First-principles data

According to r2SCAN+rVV10, a free-standing (11-20) film of 7 cation layers cut from wurtzite (P63mc) AlN (bare) (remark: not checked against measurements) has an average bond length d_avg of surface N coordinated to 3 metal atoms of 1.81 angstrom and an average Bader charge of 3-fold coordinated surface N of -2.34 e.